First-principles data

With DFT (LDA), we obtain for orthorhombic La₃GeS₂ (space group #71) (remark: doubtful: it includes the strain energy of another functional's geometry) a formation enthalpy of -1.82 eV per atom.
With PET-OMat-S (machine-learned potential), we obtain for Ba2Sr6Au (space group Fm-3m) a formation enthalpy of -0.19 eV per atom.
With DFT-r2SCAN, we obtain for the (110) surface of orthorhombic Ru₂Co₃ (space group #71) (slab thickness = 8.4 Å) an electronic density of states near the Fermi level (within about 0.2 eV) of 0.758 states/eV per atom, a spin polarization near the Fermi level of -26.02 % and a largest atomic spin magnetic moment of 2.028 μB.
Calculations on the Mo_Sc defect (site 1 of 3) in monoclinic Sc₄InBiO (space group #11) (on 1 of 16 sublattice sites) with DFT-r2SCAN yield an electronic density of states near the Fermi level (within about 0.4 eV) of 0.612 states/eV per atom, a spin polarization near the Fermi level of 15.96 %, a net μ_spin per cell of 1.516 μB and a largest atomic spin magnetic moment of 2.303 μB.